{"compound": "V_O–Cl pair near the orthorhombic Hf0.5Zr0.5O2(100)/amorphous Al2O3 heterointerface", "system": "0.0 Å into the amorphous Al2O3 from interface 1", "method": "HISS", "remark": "one site in one model; involves a charge at which the stack's own anions bond to each other; the same calculation in HSE06 missed its lab check", "position of the +3/+2 level above the valence-band top of orthorhombic Hf0.5Zr0.5O2 [eV]": 1.04}
{"compound": "α-cristobalite SiO2(101) with a single-silanol density of 4.9 nm⁻²", "system": "band of the Si-O stretch of OH bonded to Si (mixed with the motion of the slab's own bonds; 2 modes per cell) at the reacting site before the step O-HfI3* + H2S → O-HfI2(SH)* + HI (earlier: HfI4 binds at O-H and loses I as HI), 1.6 nm² cell", "method": "PBEsol", "remark": "not checked against measurements", "integrated IR absorption intensity per cell, polarised along the surface normal [km/mol]": 16}